Calculated properties

compound & symmetry & system & functional & hydrolysis energy (forming H2Se) [eV per H₂O] \\
\hline
beryllium selenide & P6_3mc & anion: Se & HSE06+D3 & -1.01 \\